1. C3Ta2V (Immm): PET-OMAD-S (machine-learned potential) shear modulus (VRH average) 162.8 GPa, Young's modulus (Voigt–Reuss–Hill average) 412.6 GPa, Poisson's ratio νH in the Hill approximation 0.267, longitudinal sound velocity vl (polycrystalline) 6.517 km s⁻¹, isotropic aggregate VS 3.675 km s⁻¹, θD from the mean sound velocity 559.4 K